{"formula": "4H-carborundum", "case": "starting from the P63mc structure", "xc": "PET-OMAD-S (machine-learned potential)", "ΔE relative to R3m [meV per atom]": -729.3}